DFT results

When C on Si's site near the interface of SiO2 on 4H-SiC(1-100) (0.3 Å into the amorphous SiO2 from interface 1, at a site bonded to 1 C + 3 O) is calculated with TASK (remark: one site in one model; one charge is only metastable; involves a charge that breaks a bond of the interface's own; the same calculation in HSE06 missed its lab check), the transition level above valence band of 4H-SiC (0/-1) is 3.24 eV.